Simulation summary

Calculations on Hf5CrSb2 in I4/mcm with DFT-r2SCAN yield a maximum local magnetic moment of 2.36 μB, a Js of 0.00 T, a modulus of the electron spin polarization P(EF) of 0.00 % and an E(lowest non-FM order) − E(FM) of -43 meV per magnetic atom.

With r²SCAN+rVV10, we obtain for Ga15RuGe4Sb8Te4 in Cm a maximum local magnetic moment of 0.31 μB, a Js of 0.00 T and an E(lowest non-FM order) − E(FM) of -12 meV per magnetic atom.

Calculations on WSn7O16 in Immm with DFT-PBEsol (remark: the magnetic order is undecided) yield a maximum local magnetic moment of 0.24 μB, a Js of 0.02 T, a modulus of the electron spin polarization P(EF) of 29 % and an E(lowest non-FM order) − E(FM) of 4 meV per magnetic atom.

Calculations on Os2Ti3 in P4/mmm with DFT-r2SCAN yield a maximum local magnetic moment of 0.79 μB, a Js of 0.03 T, a modulus of the electron spin polarization P(EF) of 28 % and an E(lowest non-FM order) − E(FM) of -15 meV per magnetic atom.